First-principles data

With PBEsol, we obtain for ordered CsMg0.5Cd0.5Sb (space group P-4m2, no. 115) a cell volume per atom of 35.3 Å^3/atom. With r²SCAN, we obtain for the neutral gallium vacancy (site 3 of 3) in ordered In0.375Ga0.625N (space group Cm, no. 8) (periodic cell with 32 atoms) a mean outward relaxation of the nearest neighbours around the defect of 0.266 Å and a displacement d_max of the most displaced host atom of 0.310 Å. Calculations on Cu5 Ni1 Ru2 (space group P3m1, no. 156) with PET-OMat-S (machine-learned potential) (remark: without LO-TO splitting) yield a maximum zone-center phonon frequency (no LO-TO splitting) of 269 cm-1. Calculations on Zn substituting for Ge in La3Pt3Ge (space group P-1) (1 in 4) with optB88-vdW (remark: doubtful: it includes the strain energy of another functional's geometry) yield an energy of substitution of 0.26 eV. With PBEsol, we obtain for the (10-11) surface of V6Fe7 (space group R-3m) (3.9 Å film) (remark: doubtful) a surface energy σ of 3.30 J/m^2. Calculations on potassium-site strontium in Cd1 K1 N3 O6 (space group R3, no. 146) (1 in every 4 substituted) with PBEsol yield a total magnetic moment per cell of 1 μB and a largest atomic spin magnetic moment of 0.057 μB. Calculations on Ba1 F6 V2 (11-20) (space group P-31m, no. 162) (film 8.3 angstroms in thickness) with PBEsol+DMFT (remark: not the ground state) yield a maximum long-time d-shell magnetic moment in the paramagnetic phase of 2.969 μB and a largest instantaneous d-shell magnetic moment of 3.004 μB. With PBEsol, we obtain for B6 C3 La2 Pu1 (space group R-3m, no. 166) (remark: not the ground state) a formation energy per atom of -0.41 eV atom⁻¹.